## ScZr2In3 (Cmmm), (100) surface, 13.2 Å thick film
optB88-vdW results
density of states within about 0.2 eV of the Fermi level: 0.952 states/eV per atom

## Zr2Ta2MoC5 (Imm2), (010) surface, 4.5 Å film
HISS results
remark: doubtful
density of states within about 0.2 eV of the Fermi level: 0.200 states/eV per atom